When ZrMo2CN2 (space group Imm2) is calculated with SOGGA, the DOS within ~0.2 eV of EF is 0.397 states/eV per atom.
We ran HSE06 on Cu7Al (space group P-6m2) (remark: doubtful) and found that its DOS within ~0.2 eV of EF is 0.162 states/eV per atom.
When YZn2Ge (space group Amm2) is calculated with HSE06, the DOS within ~0.2 eV of EF is 0.279 states/eV per atom.
When Ca2AuSi (space group Fm-3m) is calculated with vdW-DF-cx, the DOS within ~0.2 eV of EF is 0.506 states/eV per atom and the average Fermi velocity is 5.930 10⁵ m/s.